DFT results

Within rev-vdW-DF2 on r2SCAN+rVV10 geometries, one Kr atom in hydrogenated amorphous silicon carbonitride (SiCN:H) with 21% H (modelled as Si46N32C26H28) (at one cell's lowest site, centred 2.08 Å from the nearest atom of the undisturbed glass, closest contact Kr to H 2.63 Å) (remark: not checked against measurements; the glass is a bond-switching model; bonds of the glass change) is found to have a solution energy E_sol (gas-phase reference, negative = bound) of -0.28 eV.
the surface reaction CH3C(N)NC_ads → CH3CN_ads + CN_ads at the Al/Co-terminated (110) surface of CoAl was studied in optB88-vdW//rev-vdW-DF2 (remark: not checked against measurements; the program warned about an electronic state), where its energy of reaction with all species adsorbed separately equals -0.38 eV.